formula	case	method	distance between the Cu-Cu neighbours that the load stretches most (at the highest stress) [Å]	radius of the largest void, to the nearest nucleus (at the highest stress) [Å]	largest lateral slip between neighbouring atoms (at the highest stress) [Å]
substitutional silver impurity at the Σ5 (310)[001] symmetric tilt grain boundary in face-centered cubic copper	coverage of 1 Ag per 0.20 nm² of grain boundary, loaded in tension perpendicular to the boundary at 0 K without Poisson contraction, 40-site bicrystal supercell with a smallest lateral dimension of 3.6 Å and boundaries separated by 12 Å, strain referenced to the pristine bicrystal's length	r2SCAN meta-GGA	3.27	2.2	0.4